ordered Cd$_{0.75}$Hg$_{0.25}$S (P3m1), under uniaxial strain of -2% in the [11-20] direction / Stillinger-Weber (force field) / energy relative to the unstrained structure: 3.051 meV per atom / uniaxial stress σ (positive in tension): -1.972 GPa
Ge$_{2}$Si (I-4m2), (110)-plane biaxial strain: +2%, cell clamped out of plane / Tersoff (force field) / energy relative to the unstrained structure: 10.05 meV per atom / average in-plane normal stress (+ tensile, − compressive): 3.554 GPa
In3GaSe3S (P3m1), +2% biaxial strain in the (0001) plane / MACE-MPA-0+D3(BJ) (machine-learned potential) / energy relative to the unstrained structure: 6.490 meV per atom / average in-plane normal stress (+ tensile, − compressive): 1.765 GPa
hexagonal CdS, -0.8% equibiaxial strain in (0001) / PBE / energy relative to the unstrained structure: 1.188 meV per atom / average in-plane normal stress (+ tensile, − compressive): -0.739 GPa